Simulation summary

- Cu2(OH)3Cl [Pnma]: r2SCAN shifted to the HSE06 gap static index of refraction (electronic only) 1.82, electronic dielectric constant 3.31, n at 589 nm 1.86, optical birefringence (λ → ∞) 0.083, double refraction for 589 nm light 0.100, Abbe number 25 [measured: refractive index 1.86 (atacamite, at 589 nm, single value), size of the birefringence 0.049 (atacamite, at 589 nm, gamma minus alpha)]
- InAgLi<sub>2</sub>Cl<sub>6</sub> [R3]: r2SCAN shifted to the HSE06 gap static index of refraction (electronic only) 1.83, electronic dielectric constant 3.34, n at 589 nm 1.87, optical birefringence (λ → ∞) 0.006, double refraction for 589 nm light 0.005, Abbe number 31
- Tl<sub>3</sub>VCl<sub>7</sub> [Cm]: r2SCAN+U+rVV10 shifted to the HSE06 gap static index of refraction (electronic only) 2.42, electronic dielectric constant 5.85, n at 589 nm 1.95, optical birefringence (λ → ∞) 0.540, double refraction for 589 nm light 0.698, E<sub>onset</sub> (direct absorption, α = 1/μm) 1.33 eV
- Nb<sub>3</sub>AsP<sub>6</sub>O<sub>24</sub> [R3]: r2SCAN shifted to the HSE06 gap static index of refraction (electronic only) 1.85, electronic dielectric constant 3.42, n at 589 nm 1.91, optical birefringence (λ → ∞) 0.017, double refraction for 589 nm light 0.020, Abbe number 17
- NiAs-type MnSe [P6<sub>3</sub>/mmc]: r2SCAN shifted to the HSE06 gap static index of refraction (electronic only) 2.91, electronic dielectric constant 8.45, n at 589 nm 3.24, optical birefringence (λ → ∞) 0.049, double refraction for 589 nm light 0.039, E<sub>onset</sub> (direct absorption, α = 1/μm) 2.69 eV [measured: MnSe (Fm-3m): refractive index 3.12 (at 589 nm); MnSe (α, Fm-3m): electronic permittivity 8 (between 0.1 and 1.0 eV, infrared reflectivity dispersion analysis)]
- Cs<sub>2</sub>TlTaO<sub>4</sub> [Imm2]: r2SCAN shifted to the HSE06 gap static index of refraction (electronic only) 1.83, electronic dielectric constant 3.36, n at 589 nm 1.87, optical birefringence (λ → ∞) 0.012, double refraction for 589 nm light 0.016, Abbe number 29
- NaTl4In3Br8 [R-3m]: r2SCAN+rVV10 shifted to the HSE06 gap static index of refraction (electronic only) 2.27, electronic dielectric constant 5.14, n at 589 nm 2.55, optical birefringence (λ → ∞) 0.003, double refraction for 589 nm light 0.003, E<sub>onset</sub> (direct absorption, α = 1/μm) 2.12 eV
- Ni6OF11 [Cm]: r2SCAN+U shifted to the HSE06 gap static index of refraction (electronic only) 1.61, electronic dielectric constant 2.60, n at 589 nm 1.65, optical birefringence (λ → ∞) 0.090, double refraction for 589 nm light 0.120, Abbe number 21
- ZnBeTe2 [Cm]: r2SCAN+rVV10 shifted to the HSE06 gap static index of refraction (electronic only) 2.66, electronic dielectric constant 7.06, n at 589 nm 2.84, optical birefringence (λ → ∞) 0.038, double refraction for 589 nm light 0.047, E<sub>onset</sub> (direct absorption, α = 1/μm) 3.12 eV
- K<sub>3</sub>NdBi<sub>2</sub>Se<sub>6</sub> [C2/m]: r2SCAN+rVV10 shifted to the HSE06 gap static index of refraction (electronic only) 2.71, electronic dielectric constant 7.36, n at 589 nm 3.04, optical birefringence (λ → ∞) 0.248, double refraction for 589 nm light 0.390, E<sub>onset</sub> (direct absorption, α = 1/μm) 2.98 eV
- CsLiZnPo<sub>2</sub> [I-4m2]: r2SCAN+rVV10 shifted to the HSE06 gap static index of refraction (electronic only) 2.62, electronic dielectric constant 6.88, n at 589 nm 2.98, optical birefringence (λ → ∞) 0.043, double refraction for 589 nm light 0.100, E<sub>onset</sub> (direct absorption, α = 1/μm) 1.61 eV
- CeMn(PO4)2 [P-3m1]: r2SCAN+U shifted to the HSE06 gap static index of refraction (electronic only) 2.21, electronic dielectric constant 4.88, n at 589 nm 1.94, optical birefringence (λ → ∞) 0.174, double refraction for 589 nm light 0.391, E<sub>onset</sub> (direct absorption, α = 1/μm) 1.15 eV
- PbLa<sub>2</sub>Br<sub>2</sub> [P-3m1]: r2SCAN shifted to the HSE06 gap + spin-orbit coupling static index of refraction (electronic only) 3.52, electronic dielectric constant 12.4, n at 589 nm 2.58, optical birefringence (λ → ∞) 0.751, double refraction for 589 nm light 0.942, E<sub>onset</sub> (direct absorption, α = 1/μm) 0.69 eV
- Cs<sub>2</sub>ReO<sub>3</sub>Cl<sub>3</sub> [Pnma]: r2SCAN+rVV10 shifted to the HSE06 gap static index of refraction (electronic only) 1.86, electronic dielectric constant 3.46, n at 589 nm 1.91, optical birefringence (λ → ∞) 0.131, double refraction for 589 nm light 0.158, Abbe number 21
- BiAlSe [P21/m]: r2SCAN shifted to the HSE06 gap + spin-orbit coupling static index of refraction (electronic only) 3.36, electronic dielectric constant 11.3, n at 589 nm 3.63, optical birefringence (λ → ∞) 0.991, double refraction for 589 nm light 0.462, E<sub>onset</sub> (direct absorption, α = 1/μm) 0.63 eV
- Fe(H<sub>2</sub>PO<sub>2</sub>)<sub>3</sub> [R-3]: r2SCAN+rVV10 shifted to the HSE06 gap static index of refraction (electronic only) 1.73, electronic dielectric constant 3.00, n at 589 nm 1.76, optical birefringence (λ → ∞) 0.072, double refraction for 589 nm light 0.078, Abbe number 35
- Rb<sub>3</sub>TaPo<sub>3</sub>Se [R3m]: r2SCAN+rVV10 shifted to the HSE06 gap static index of refraction (electronic only) 2.37, electronic dielectric constant 5.61, n at 589 nm 2.86, optical birefringence (λ → ∞) 0.153, double refraction for 589 nm light 0.426, E<sub>onset</sub> (direct absorption, α = 1/μm) 1.83 eV
- ZnMnTeSe [R3m]: r2SCAN+rVV10 shifted to the HSE06 gap static index of refraction (electronic only) 2.55, electronic dielectric constant 6.50, n at 589 nm 2.76, optical birefringence (λ → ∞) 0.033, double refraction for 589 nm light 0.037, E<sub>onset</sub> (direct absorption, α = 1/μm) 2.81 eV
- (NH<sub>4</sub>)<sub>2</sub>C<sub>8</sub>O<sub>4</sub>F<sub>4</sub> [C2/m]: r2SCAN+rVV10 shifted to the HSE06 gap static index of refraction (electronic only) 1.71, electronic dielectric constant 2.92, n at 589 nm 1.75, optical birefringence (λ → ∞) 0.299, double refraction for 589 nm light 0.341, Abbe number 25
- Cs<sub>2</sub>GaSb<sub>2</sub> [Pnma]: r2SCAN+rVV10 shifted to the HSE06 gap static index of refraction (electronic only) 2.70, electronic dielectric constant 7.31, n at 589 nm 3.09, optical birefringence (λ → ∞) 0.830, double refraction for 589 nm light 0.941, E<sub>onset</sub> (direct absorption, α = 1/μm) 1.53 eV
- Sr<sub>2</sub>NiF<sub>7</sub> [P2<sub>1</sub>/c]: r2SCAN+U shifted to the HSE06 gap static index of refraction (electronic only) 1.57, electronic dielectric constant 2.46, n at 589 nm 1.59, optical birefringence (λ → ∞) 0.046, double refraction for 589 nm light 0.049, Abbe number 32
- Rb<sub>2</sub>LaNb<sub>2</sub>O<sub>7</sub>Cl [P4/mmm]: r2SCAN shifted to the HSE06 gap static index of refraction (electronic only) 1.94, electronic dielectric constant 3.74, n at 589 nm 1.98, optical birefringence (λ → ∞) 0.031, double refraction for 589 nm light 0.025, Abbe number 29
- Sr<sub>6</sub>PtAs<sub>2</sub>N [P2<sub>1</sub>/c]: r2SCAN+rVV10 shifted to the HSE06 gap static index of refraction (electronic only) 3.63, electronic dielectric constant 13.2, n at 589 nm 3.85, optical birefringence (λ → ∞) 0.405, double refraction for 589 nm light 0.646, E<sub>onset</sub> (direct absorption, α = 1/μm) 0.39 eV
- Na<sub>2</sub>NiMnO<sub>4</sub> [P2/m]: r2SCAN+U shifted to the HSE06 gap static index of refraction (electronic only) 2.15, electronic dielectric constant 4.61, n at 589 nm 2.28, optical birefringence (λ → ∞) 0.283, double refraction for 589 nm light 0.369, E<sub>onset</sub> (direct absorption, α = 1/μm) 2.72 eV